First-principles data

With r2SCAN, we obtain for V₃AsN (Cmcm) a net spin moment of 0.00 μ_B/atom.